Q: What does PET-OMAD-S (machine-learned potential) give for trigonal GaAlAsSb [P3m1]?
A: The volume is 25.6 Å³ per atom.

Q: What does HSE06 give for tetragonal Hf2Ge [I4/mcm] (-1% uniaxial deformation along [110])?
A: The volume is 19.2 Å³ per atom.

Task: estimate the r²SCAN result for B3 MgTe (-1.2% uniaxial deformation along [001]).
Answer: energy relative to the unstrained cell 0.320 meV/atom and uniaxial stress, positive in tension -0.256 GPa

Task: estimate the Stillinger-Weber (force field) result for monoclinic HgZn2CdTe4 [Pm].
Answer: transverse speed of sound in a polycrystal 1.715 km/s and elastic Debye temperature 182.2 K

Task: estimate the PBEsol result for monoclinic Sr6CuN [C2/m] (lattice parameters set to Sr6AuN values).
Answer: lowest optical phonon at the zone centre (negative if imaginary) 50.42 cm⁻¹

Task: estimate the PBEsol result for HfSeH2 [R3m].
Answer: theoretical smallest direct gap 0.443 eV

Measurements on unstrained SiC (2H, P63mc) find a band gap of 3.2 eV.
Task: estimate the HSE06 result for 2H-SiC [P63mc] (applied [11-20]–[1-100] shear of +3.6%).
Answer: theoretical band gap 3.08 eV

Q: What does LDA give for Li4SrAs2 [R-3m]?
A: The mean electron effective mass is 0.38 electron masses.

Task: estimate the PBEsol result for trigonal Cs3NaMoWO8 [P3m1] (remark: without LO-TO splitting).
Answer: highest zone-center phonon frequency 925 cm⁻¹

Task: estimate the PET-OMat-S (machine-learned potential) result for orthorhombic Nb2IrCo5 [Amm2].
Answer: volume 12.7 Å³ per atom

Task: estimate the PET-OMat-S (machine-learned potential) result for ScMoFe4 [F-43m].
Answer: bulk modulus 112 GPa

Task: estimate the HSE06 result for Sn2HfGeP4 [Cm].
Answer: formation energy -0.08 eV per atom

Q: What does PBEsol give for rhombohedral Mg2In3GaO8 [R-3m]?
A: The long-wavelength refractive index (mean over directions) is 2.002.

Q: What does PBEsol give for orthorhombic MoWGe4 [Cmmm] (pressurized to 6 GPa)?
A: The density of states within about 0.2 eV of the Fermi level is 0.241 states/eV per atom.

Q: What does HSE06 give for orthorhombic Ag2Zn [Fmmm]?
A: The formation energy is -0.05 eV per atom.

Task: estimate the PET-OMat-S (machine-learned potential) result for CuAgAl2O4 [P-3m1] (2 + 2 superlattice).
Answer: bulk modulus 155 GPa

Task: estimate the HSE06+BSE result for cubic SrSc2O4 [Fd-3m] (lattice parameters set to CaSc2O4 values).
Answer: binding energy of the lowest direct exciton 0.741 eV, energy of the lowest bright exciton 5.144 eV and refractive index at 589 nm with excitons 2.055

Q: What does PBEsol give for tetragonal W3Mo3Ru2 [P-4m2]?
A: The volume is 15.1 Å³ per atom.

Task: estimate the PBEsol result for NaBC [P63/mmc] (remark: doubtful).
Answer: static dielectric constant 11.8

Task: estimate the r²SCAN result for rhombohedral Ga3Al2P3Sb2 [R3m].
Answer: lowest optical phonon at the zone centre (negative if imaginary) 42.13 cm⁻¹, mean lattice thermal conductivity at 300 K 20.16 W/(m K), lattice thermal conductivity across the c axis at 300 K 24.54 W/(m K) and mean lattice thermal conductivity at 300 K with a single isotope of each element 20.64 W/(m K)

Q: What does HSE06 give for InSbV2O8 [P2]?
A: The mean distance from the In site to its 4 nearest neighbours is 2.043 Å.

Q: What does PBEsol give for rhombohedral Be3ZnS3Se [R3m]?
A: The mean electron effective mass is 0.38 electron masses.

Q: What does PET-OMat-S (machine-learned potential) give for GaIn3PAs3 [Cm]?
A: The formation energy is -0.24 eV per atom.

Task: estimate the DD-RSH-CAM result for trigonal Ba3Sb2 [P-3m1] (lattice parameters set to Ba3Bi2 values).
Answer: theoretical smallest direct gap 1.300 eV